Simulation summary

Ta-O scission by HO2⁻(aq) (no O-O scission in the anion, Ta2O5 modeled as the cluster TaO(OH)2-OTaO(OH)2), with 3 extra explicit water molecules and 1 M etchant, route where the new group first attaches to the metal by PBE0-D3(BJ)/SMD//B3LYP-D4 (remark: this method missed its lab check; rough, as its top isn't a saddle; the metal has fewer neighbors than in many solids, so may react far more easily than its film; the metal may hold too few waters; ωB97M-V's barriers on metals are below measured ones; forms with a further bridge, which can be much lower, were left out) → Gibbs energy barrier at 25 °C (largest rise from the reactants or any minimum reached first, even off the path) 64.4 kJ/mol, log10 of the Eyring rate per bond in s⁻¹ (25 °C, 1 mol/L of etchant) 1.5
acidic hydrolysis of SiH(SiH3)2–F (a cluster model for Si after halogen-based etching) at its Si–F bond by H3O⁺ in water, 3 additional explicit waters, etchant concentration 1 mol/L, direct mechanism with no adduct formation, alternative to the lowest-energy path located by ωB97M-V/SMD//B3LYP-D4 (remark: this method missed its lab check; rough, as a constrained structure stands in for a saddle; probably too high, as the hydronium must stay beside the bond) → Gibbs energy barrier at 25 °C (largest rise from the reactants or any minimum reached first) 97.6 kJ/mol
the aqueous cleavage of the Si-N bond of Si(OH)3-NH2 (a cluster model of silicon nitride) by H3PO4, 3 further explicit waters, etchant at 1 mol/L, associative path by PBE0-D3(BJ)/SMD//B3LYP-D4 (remark: this method missed its lab check; ωB97M-V's Si-N barriers are far below those from measured etch rates) → Gibbs energy barrier at 25 °C (largest rise from the reactants or any minimum reached first) 27.2 kJ/mol, log10 of the Eyring rate per bond in s⁻¹ (25 °C, 1 mol/L of etchant) 8.0
Si-Si bond oxidation by peracetic acid in water (Si cluster model SiH2(OH)-SiH3), 3 extra explicit H2O, [etchant] = 1 M, multistep oxidation pathway by PBE0-D3(BJ)/SMD//B3LYP-D4 (remark: this method missed its lab check) → Gibbs energy barrier at 25 °C (largest rise from the reactants or any minimum reached first) 74.0 kJ/mol, log10 of the Eyring rate per bond in s⁻¹ (25 °C, 1 mol/L of etchant) -0.2
Ge–O bond cleavage in GeF3-OSiH3 (a cluster model of SiGe oxide) by HF in aqueous solution, 3 additional explicit waters, etchant concentration 1 mol/L, associative mechanism, alternative to the lowest-energy path located by PBE0-D3(BJ)/SMD//B3LYP-D4 (remark: this method missed its lab check; rough, as a constrained structure stands in for a saddle) → Gibbs energy barrier at 25 °C (largest rise from the reactants or any minimum reached first) 37.8 kJ/mol
aqueous cleavage of the Si-O bond of Si(OH)2-O in the ring Si(OH)2O(Si(OH)2O)3 (a cluster model of SiO2) by water, in neat water with 3 additional explicit waters, associative route by r2SCAN-D4/SMD//B3LYP-D4 (remark: this method missed its lab check) → Gibbs energy barrier at 25 °C (largest rise from the reactants or any minimum reached first) 79.4 kJ/mol, log10 of the Eyring rate per bond in s⁻¹ (25 °C, in pure water) -1.1
aqueous Si(OH)3-CH2SiH3 + F⁻ reaction (Si-C cleavage, SiC or SiCO cluster model), 1 further explicit water, etchant at 1 mol/L, associative path by ωB97M-V/SMD//B3LYP-D4 (remark: this method missed its lab check; B3LYP-D4 and ωB97M-V disagree, so the saddle may be misplaced; with so few waters the separated reactants lie too high, so the etchant seems too reactive) → Gibbs energy barrier at 25 °C (largest rise from the reactants or any minimum reached first) 103.5 kJ/mol, log10 of the Eyring rate per bond in s⁻¹ (25 °C, 1 mol/L of etchant) -5.3, log10 of the second-order Eyring rate constant per bond in L mol⁻¹ s⁻¹ (25 °C, dilute limit) -3.4
the aqueous oxidation of the Si-Ge bond of Si(OSiH3)3-GeH3 (a cluster model of SiGe under its native oxide) by H2O2, 3 further explicit waters, etchant at 1 mol/L, a second alternative to the lowest path found, one-step oxidation by PBE0-D3(BJ)/SMD//B3LYP-D4 (remark: this method missed its lab check; ωB97M-V's barriers for Ge and SiGe are far above those from measured etch rates) → Gibbs energy barrier at 25 °C (largest rise from the reactants or any minimum reached first) 100.6 kJ/mol